First-principles data

trigonal MoP (molybdenum phosphide) (#156), indium substituting for molybdenum (In_Mo), substituted fraction x = 1/18 | DFT-LDA (remark: doubtful: it includes the strain energy of another functional's geometry) | substitution energy: 4.47 eV